crystal & space group & case & method & remark & result \\
\hline
tetragonal GdYV$_{2}$O$_{8}$ & No. 119 & - & r2SCAN+U & the magnetic order is undecided & maximum magnetic moment on an individual atom 6.87 μ_B; saturation magnetisation μ_0M_s 0.50 T; E(lowest non-FM order) − E(FM) 0.0 meV per magnetic atom \\
Ti2WPd & P4/mmm & - & DFT-r2SCAN & - & cell volume per atom 16 Å^3/atom \\
trigonal Ba$_{6}$Ti$_{7}$Ta$_{9}$O$_{42}$ & No. 143 & - & DFT-r2SCAN & - & cell volume per atom 13 Å^3/atom \\
(10$\bar{1}$0) NiAs-type PdTe surface & - & - & DFT-PBEsol & - & surface energy γ 0.6 J m-2 \\
orthorhombic ZrTi$_{2}$O & No. 65 & - & r2SCAN, intrinsic part, bands filled at 300 K & - & r2SCAN spin Hall conductivity with spin polarization parallel to the spin current 93 ħ/e S/cm; spin-Hall conductivity (SHC) at the r²SCAN level -129 ħ/e S/cm \\
monoclinic Hf$_{4}$S & No. 13 & - & DFT-r2SCAN & - & theoretical band gap E$_{g}$ 0.0 eV \\
tetragonal W$_{2}$AlB$_{2}$ & No. 127 & - & the bands' velocities (r2SCAN, with PBEsol's spin-orbit correction) & - & intraband plasma energy at the r2SCAN level 4.49 eV \\
tetragonal CuBe$_{2}$GaTe$_{4}$ & No. 82 & temperature: 300 & DFT-r2SCAN & - & r2SCAN Boltzmann-transport lattice thermal conductivity κ$_{l}$ along the best-conducting direction at room temperature 18.38 W m⁻¹ K⁻¹; mean κ$_{lat}$ at room temperature with no phonon–isotope scattering (r2SCAN phonon BTE) 18.61 W m⁻¹ K⁻¹; 4ph scattering rate Γ$_{4ph}$ normalised by the total rate for heat-carrying modes at room temperature (BTE with r2SCAN force constants) 8.7 %; phonon mean free path at 50% cumulative lattice thermal conductivity at room temperature (BTE, r2SCAN) 221.8 nm; a-axis lattice thermal conductivity at room temperature (r2SCAN, phonon BTE) 18.38 W m⁻¹ K⁻¹; lattice contribution to the thermal conductivity along b at room temperature (Boltzmann transport, r2SCAN meta-GGA) 18.38 W m⁻¹ K⁻¹ \\